Computed values

With HSE06, we obtain for B on Si's site near the interface of HfO2 on Si(001) (8.6 Å into the Si from interface 1, the upper (001) face of Si against HfO2) (remark: one site in one model; shallow levels aren't counted) a most stable charge state over the full Si bandgap of -1 e.